amorphous In-Ga-Zn oxide (In:Ga:Zn = 1:1:2), O atom (bonded to 1 In, 1 Ga and 1 Zn; 2.85 Å from the defect) at an O vacancy holding one H (charge -1; as H on metal; the missing O was bonded to 2 Ga and 1 Zn; nearest metals Ga at 1.6 Å, Zn at 2.0 Å, In at 3.0 Å, Zn at 3.2 Å and Zn at 3.4 Å) / r²SCAN (remark: not checked against measurements; a learned potential made the glass; it may ionize in a larger cell; metals trap two of the electrons, and in HSE06 such forms are almost never as stable as charge +1; includes a lasting rearrangement of the glass; without the cell's charged background, about 0.2 eV higher per unit of positive charge; with the core hole its sign may differ) / initial-state O 1s core-level shift (CLS) from the mean O binding energy in the defect-free film -0.33 eV / change in the atom's initial-state O 1s binding energy on introducing the defect 0.01 eV
decomposition COH* → CO* + H* over MnP-structured RhSi (011), Si termination, axes b < a < c / rev-vdW-DF2 / O-H bond length in the transition state (breaking bond) 1.27 Å / rigid-slab imaginary frequency at the first-order saddle point, given as a positive number 1314 1/cm / net atomic Bader charges summed over the adsorbate in the transition state -0.63 e / zero-point energy contribution to the forward activation barrier -0.19 eV
LuPd3 (space group Pm-3m) / PBEsol + Boltzmann transport with electron-phonon scattering (remark: the same calculation in r2SCAN missed its lab check) / resistivity due to electron-phonon scattering at 295 K 10.3 uOhm cm / electron mean free path λ at 295 K, from the ρλ product and the phonon-limited resistivity 11.7 nm
an N vacancy near the interface of Si3N4 on the polar faces of GaN, 1.4 Å into the amorphous Si3N4 from interface 2, the N face, (000-1), of GaN against Si3N4, total charge +2, reaction: H in the N vacancy → the vacancy + H on a nearby anion / HISS + transition-state theory with a kT/h prefactor (remark: one path at one site in one model; not checked against measurements) / log10 of the ZPE-corrected forward rate constant in s⁻¹ at 125 °C -2.6 / log10 of the ZPE-corrected forward rate constant in s⁻¹ at 400 °C 4.0 / base-10 logarithm of the reverse rate constant (s⁻¹) including zero-point energy at 125 °C -22.0 / base-10 logarithm of the reverse rate constant (s⁻¹) including zero-point energy at 400 °C -7.5